Computed values

SiO2 on (110)-oriented Si, Si atom (bonded to 1 O at 1.87 Å and 3 Si at 2.34 to 2.38 Å; 2.5 Å from the defect's centre; 0.8 Å into the Si from the interface) at interstitial H (charge +1; 1.2 Å into the amorphous SiO2 from the interface) in a stack | PBEsol ΔSCF on HSE06 geometries (remark: atoms' shifts narrowly missed their lab check; one small model of the interface; the frozen core made Si's shifts 12% too large in test molecules) | core-level Si 2p binding-energy shift (relative to the mean line inside the Si without the defect) 1.43 eV | initial-state part of the Si 2p shift (relative to the mean line inside the Si without the defect) 1.31 eV | final-state (screening) part of the Si 2p shift (relative to the mean line inside the Si without the defect) 0.12 eV